Simulation summary

With r2SCAN meta-GGA, we obtain for HfRhSi (space group P6̄2m) a formation energy of -1.10 eV/atom.
With GGA-PBE, we obtain for Sr₃Sc₂S₆ (space group I4/mmm) (remark: doubtful: it includes the strain energy of another functional's geometry) a formation energy of -1.94 eV/atom.
With r2SCAN meta-GGA, we obtain for CrGaO₃ (space group R3c) a formation energy of -2.25 eV/atom.
Calculations on Sn2Ge2C (space group Cm) with GGA-PBE yield a formation energy of 0.50 eV/atom.
With r2SCAN meta-GGA, we obtain for In₃GaSe₃S₃ (space group P1) (remark: doubtful: it includes the strain energy of another functional's geometry) a formation energy of -0.65 eV/atom.
Calculations on HfTiSi₄ (space group Amm2) with vdW-DF-C09 (remark: doubtful: it includes the strain energy of another functional's geometry) yield a formation energy of -0.64 eV/atom.
Calculations on RuCuAl₄ (space group P4/mmm) with DFT-LDA (remark: doubtful: it includes the strain energy of another functional's geometry) yield a formation energy of -0.27 eV/atom.
Calculations on CdInGaO₄ (space group Imma) with MACE-MPA-0+D3(BJ) (machine-learned potential) yield a formation energy of -1.75 eV/atom.
Calculations on Y2Sc3AlIn2N8 (space group Pmm2) with PET-OMat-S (machine-learned potential) yield a formation energy of -1.17 eV/atom.
Calculations on Sc2GaAlN4 (space group Cm) with r2SCAN meta-GGA yield a formation energy of -1.41 eV/atom.
Calculations on ZrSnS₄ (space group C2/m) with rev-vdW-DF2 yield a formation energy of -1.04 eV/atom.
Calculations on a sheet of In2GaSe3 with PET-MAD-S 1.6 (machine-learned potential) yield a formation energy of -0.66 eV/atom.